| Formula | Symmetry | Theory | Color coordinate L* | CIELAB a* (+ red, − green) | Yellowness (b*) | Metric chroma C*_ab |
|---|---|---|---|---|---|---|
| Mg2As | I4/mmm | r2SCAN | 77 | -7 | 8 | 11 |
| orthorhombic Co₂ScSi₄ | Pnma | r2SCAN | 76 | -1 | 0.00 | 1 |
| CaIrAl5 | P4/mmm | r2SCAN | 83 | -4 | 11 | 11 |
| Ca2PtGeSi2 | Fmmm | r2SCAN | 70 | -4 | -1 | 4 |
| Sr3Au2Bi2 | C2/m | r2SCAN+rVV10 | 68 | 0.00 | -12 | 12 |
| Sr4MnFe3O12 | Im-3m | r2SCAN+U | 53 | 7 | -18 | 19 |
| orthorhombic AgSn₃Sr₂ | Pmm2 | r2SCAN | 75 | -5 | 2 | 5 |
| rhombohedral BaRh₂Zn | R3m | r2SCAN | 76 | -1 | 4 | 4 |
| orthorhombic CdIn₂Na | Cmcm | r2SCAN | 86 | 0.00 | -1 | 1 |
| orthorhombic Ga₄Y | Imma | r2SCAN | 89 | 0.00 | 1 | 1 |
| Ti4RhGa3 | P4/mmm | r2SCAN | 79 | 1 | 6 | 7 |
| orthorhombic AlScZn | Imma | r2SCAN | 77 | 1 | 5 | 5 |
| orthorhombic B₆Nb₂Ta₃ | Cmmm | r2SCAN | 77 | 1 | 6 | 6 |
| cubic CuFeScZr | F4̄3m | r2SCAN | 74 | 6 | 6 | 9 |
| Ni2AuAl2 | P4/mbm | r2SCAN | 79 | -1 | 0.00 | 1 |
| tetragonal Au₄Mg₅Sn | P4/mmm | r2SCAN | 94 | -1 | 3 | 3 |